rhombohedral Cu$_{3}$ScSe$_{3}$ in R$\bar{3}$ / r2SCAN meta-GGA / hole eff. mass (directional harmonic avg.): 0.337 m_e
melilite-type MgSr$_{2}$Ge$_{2}$O$_{7}$, uniaxial [001] strain of +0.5% / rSCAN (remark: doubtful) / hole eff. mass (directional harmonic avg.): 6.332 m_e
rock-salt RbBr in Fm-3m / DFT-LDA / hole eff. mass (directional harmonic avg.): 1.139 m_e
tetragonal PbAg$_{2}$GeSe$_{4}$ in I$\bar{4}$ / DFT (PBE) / hole eff. mass (directional harmonic avg.): 0.623 m_e
monoclinic ordered Sn$_{0.25}$Ge$_{0.75}$Se$_{0.75}$Te$_{0.25}$ in Pm, uniaxial [010] strain of -0.75% / rev-vdW-DF2 / hole eff. mass (directional harmonic avg.): 0.320 m_e / energy relative to the unstrained structure: 0.301 meV atom⁻¹ / uniaxial stress σ (positive in tension): -0.361 GPa
cubic ZnN$_{2}$O$_{6}$ in Pa$\bar{3}$, (110) in-plane biaxial strain of -4.5% / DFT (PBEsol) / hole eff. mass (directional harmonic avg.): 2.946 m_e / energy relative to the unstrained structure: 11.50 meV atom⁻¹ / average in-plane stress (σ$_{xx}$ + σ$_{yy}$)/2 (tensile > 0): -3.082 GPa
tetragonal Sn$_{3}$ZnO$_{4}$ in I4mm / PBE+D3(BJ) / hole eff. mass (directional harmonic avg.): 1.183 m_e
monoclinic ordered WS$_{1.2}$Se$_{0.8}$ in Cm / PBE+D3(BJ) / hole eff. mass (directional harmonic avg.): 0.709 m_e
tetragonal LiSbHf$_{2}$O$_{6}$ in I$\bar{4}$2m, 4 GPa / DFT (PBEsol) / hole eff. mass (directional harmonic avg.): 1.248 m_e
Ba2ZrPbO6 in Fm-3m / PBE+rVV10L (remark: doubtful) / hole eff. mass (directional harmonic avg.): 1.239 m_e
delafossite RhCuO$_{2}$ in R$\bar{3}$m, shear strain of +0.75% between the [0001] and [1$\bar{1}$00] directions / DFT (PBEsol) (remark: doubtful) / hole eff. mass (directional harmonic avg.): 1.955 m_e
Rb2MoO4 in Fd-3m / DFT (PBEsol) / hole eff. mass (directional harmonic avg.): 2.962 m_e / Hill-averaged shear modulus G$_{H}$: 18.71 GPa / Young's modulus (Voigt–Reuss–Hill average): 48.35 GPa / elastic constant C$_{11}$: 76.22 GPa / elastic constant C$_{12}$: 20.09 GPa
rhombohedral cadmium zirconate in R3c, under uniaxial strain of +3% in the [1$\bar{1}$00] direction, other dimensions fixed / DFT (PBEsol) / hole eff. mass (directional harmonic avg.): 2.384 m_e / energy relative to the unstrained structure: 9.887 meV atom⁻¹ / uniaxial stress σ (positive in tension): 8.209 GPa
AlGa3P3N in R3m / r2SCAN meta-GGA / hole eff. mass (directional harmonic avg.): 0.267 m_e
Li8HfO6 in R-3 / DFT (PBE) / hole eff. mass (directional harmonic avg.): 1.297 m_e
trigonal TiSi$_{3}$O$_{8}$ in P3, 1.5 GPa / DFT (PBE) / hole eff. mass (directional harmonic avg.): 1.890 m_e